Compound & Space group & Theory & Shear modulus [GPa] & Young's modulus of elasticity [GPa] \\
\hline
ScOsSi & Pnma, no. 62 & DFT (r2SCAN) & 61.1 & 165 \\
ScRu$_{2}$Pd$_{2}$Al$_{3}$ & P-4m2, no. 115 & DFT (r2SCAN) & 84 & 219 \\